With hybrid DFT (HSE06), we obtain for a (100) slab of Zr3MgN4 (I4/mmm) (11.3 Å slab) an electronic DOS in a window of about ±0.2 eV centered on the Fermi energy of 0.222 states/eV per atom.